one extra Ru atom in carbon-doped silicon oxide (SiCOH) with a 1:3 methyl-to-Si ratio, in charge state 0, mean value across supercells by DFT (r2SCAN) (remark: the glass is a bond-switching model; a saddle is unconfirmed) → Bader charge of Ru (at the transition state of migration) 0.27 e, net spin moment (at the transition state of migration) 0.7 μB, distance from Ru to its nearest atom (at the transition state of migration) 1.69 Å, strain energy of the glass (at the transition state of migration) 3.87 eV
silicon oxidation by aqueous H2SO5 in the cluster approximation (Si-Si bond of Si(SiH3)2(OH)-SiH3), 1 mol dm⁻³ preassociated etchant, 3 further water molecules treated explicitly, oxidation in more than one elementary step by ωB97M-V/C-PCM//B3LYP-D4 (remark: this method missed its lab check) → Gibbs energy barrier at 25 °C (largest rise from the reactants or any minimum reached first) 99.2 kJ/mol, log10 of the Eyring rate per bond in s⁻¹ (25 °C, 1 mol/L of preassociated etchant) -4.6
amorphous In-Ga-Zn oxide (In:Ga:Zn = 1:3:2), O atom (neighbours Ga at 1.86 Å (which has 4 O), Zn at 1.97 Å (4 O), In at 2.14 Å (5 O); 2.59 Å from the defect) at an O vacancy holding two H (charge 0; as two H on metals; the missing O was bonded to 1 In, 1 Ga and 2 Zn; nearest metals Zn at 1.7 Å, Ga at 1.9 Å, Zn at 2.3 Å, In at 2.4 Å and Zn at 3.5 Å) by DFT (r2SCAN) (remark: such values missed their lab check; a learned potential made the glass) → quadrupole coupling C_Q of ¹⁷O 5.46 MHz, field-gradient asymmetry η 0.73
clean Al0.25Ga0.75N(10-10), reaction NH3(g) → NH2* + H* (dissociative adsorption; NH2 goes to the Ga atom and H to the N atom) at two bonded surface atoms (bare Ga and bare N), 1.29 nm² cell by rev-vdW-DF2//r2SCAN+rVV10 (remark: r2SCAN+rVV10 missed its lab check on barriers; one random arrangement of the alloy; the adsorbed state is at another site) → activation barrier (from the adsorbed state) 1.17 eV